First-principles data

compound & symmetry & case & functional & substitution energy E$_{sub}$ [eV] \\
\hline
KRhTe$_2$ & R3m, No. 160 & Pt incorporated on the Rh sublattice (Pt$_\text{Rh}$), substituted fraction x = 1/7 & PET-OMat-S (machine-learned potential) & 0.14 \\